Ti migration by the vacancy mechanism in monoclinic HfO2 (P21/c) (path: the lowest for long-range travel along one line, on Hf's site, paired with a vacancy of Hf, charge -4) was studied in r2SCAN meta-GGA (remark: a rival form or path lies close; not checked against measurements), where its migration volume (positive if pressure raises the barrier) equals 1.7 Å³, its slope of the migration barrier with tensile biaxial strain in the (001) plane equals -115 meV/% and its slope of the migration barrier with tensile strain under uniaxial stress along [100] equals -16 meV/%. The carbon–carbon complex (C_i–C_Si) in diamond cubic Si (Fd-3m) (charge -1, spin 1/2, about C2v symmetry, nucleus: C with 1 C at 1.44 Å and 2 Si at 1.89 Å, part of the defect and with the most spin) was studied in r2SCAN on HSE06 geometries (remark: in a test radical the isotropic part was over 25% off the all-electron value), where its isotropic ¹³C hyperfine coupling a equals 119 MHz and its axial ¹³C hyperfine coupling b (A∥ = a + 2b) equals 55.9 MHz. An O atom (bonded to 1 Ga and 3 Zn; 2.77 Å from the defect) at interstitial H (charge -1; as H on metal; nearest metals Ga at 1.6 Å, Ga at 2.2 Å, Ga at 3.0 Å, Zn at 3.1 Å and Zn at 3.3 Å) in Ga-Zn-O in the amorphous phase (Ga:Zn at. ratio 1:1) was studied in LAK on r2SCAN geometries (remark: such values missed their lab check; a learned potential made the glass; usually not the lowest form at this charge), where its quadrupole coupling C_Q of ¹⁷O equals -0.97 MHz. gaseous AsOCl2 (name: dichlorooxoarsenic) was studied in binary-encounter-Bethe (BEB) theory on Hartree-Fock orbitals with an ωB97M-V threshold (remark: not checked against measurements; its ionization threshold is unsure), where its peak total electron-impact ionization cross section equals 9.96 Å² and its electron energy at the peak of the ionization cross section equals 76 eV. the aqueous cleavage of the Al-N bond of Al(OH)2(H2O)-NHAl(OH)2(H2O) (a cluster model of AlN) by HF2⁻ (3 further explicit waters, etchant at 1 mol/L, a path on which the metal first binds the new group) was studied in ωB97M-V/C-PCM//B3LYP-D4 (remark: this method missed its lab check; the change with temperature is unreliable; the metal has fewer neighbors than in many solids, so may react far more easily than its film; the metal may hold too few waters; ωB97M-V's barriers on metals are below measured ones; forms with a further bridge, which can be much lower, were left out), where its log10 of the Eyring rate per bond in s⁻¹ (80 °C, 1 mol/L of etchant) equals 5.5. Within HSE06 on r2SCAN geometries, a Zn atom (bonded to 4 O; 3.95 Å from the defect) at an O vacancy (charge 0; the missing O was bonded to 2 In, 1 Ga and 1 Zn; nearest metals Ga at 1.6 Å, In at 1.8 Å, Zn at 2.3 Å, In at 2.7 Å and In at 3.5 Å) in amorphous phase of In-Ga-Zn-O with 5:1:6 cation stoichiometry (remark: such values missed their lab check; a learned potential made the glass) is found to have a quadrupole coupling C_Q of ⁶⁷Zn of -22.0 MHz. Gold diffusion by exchange with a vacancy in Al3Sc (Pm-3m) (substituting for Al, as a complex with a vacant Al site) was studied in r2SCAN meta-GGA (remark: this method missed its lab check), where its activation energy of diffusion at a fixed vacancy concentration equals 1.17 eV. Within LAK on r2SCAN geometries, a Zn atom (bonded to 5 O; to 4 O without the defect; 2.51 Å from the defect) at interstitial H (charge +1; as a hydroxyl; nearest metals In at 2.5 Å, Zn at 2.5 Å, Zn at 2.5 Å, Ga at 2.9 Å and In at 3.2 Å) in amorphous phase of In-Ga-Zn-O with 1:1:2 cation stoichiometry (remark: such values missed their lab check; a learned potential made the glass) is found to have a quadrupole coupling C_Q of ⁶⁷Zn of -19.7 MHz. A Cl atom (bonded to Nb, and to 2 Rh of the surface; one of 2 alike) of intact adsorbed NbCl5 on bare (111)-oriented rhodium surface (adsorbed at a surface density of 1.01 × 10¹⁴ per cm²) was studied in r2SCAN ΔSCF on r2SCAN+rVV10 geometries (remark: its lab check passed, but had no case like this; at best metastable, as a reacted form is lower), where its core-level Cl 2p3/2 binding energy (from the Fermi level, calibrated to one measured line) equals 198.60 eV. Within r2SCAN meta-GGA, the Ta monovacancy at the (0001) SF in TaSi2 (P6222) (displacement vector 1/6[2-1-10]) (remark: not checked against measurements) is found to have a segregation energy (on the site nearest the fault plane, negative if bound) of 0.684 eV and a segregation energy (on the lowest site near the fault, negative if bound) of 0.281 eV. A Cl atom (bonded to Ti of the surface; one of 3 alike) of reacted Si2Cl6 (split into Cl2Si2 (on Si and Ti), 3 × Cl (on Ti) and Cl (on Si and Ti)) on clean (001)-oriented C54 TiSi2 surface (adsorbed at a surface density of 0.64 × 10¹⁴ per cm²) was studied in RPBE ΔSCF on r2SCAN+rVV10 geometries (remark: its lab check passed, but had no case like this; the thin slab distorts; the surface is metastable, as it has a lower form; other products may be lower), where its core-level Cl 2p3/2 binding energy (from the Fermi level, calibrated to one measured line) equals 197.79 eV. Within r2SCAN+rVV10//rev-vdW-DF2, Al(CH3)I2 adsorbed on Al-terminated Al3Ta(110) (remark: the same calculation in rev-vdW-DF2 missed its lab check) is found to have an adsorption energy (negative if bound) of -2.31 eV and a formation energy (against Al(s), CH4(g), HI(g) and H2(g)) of -3.63 eV.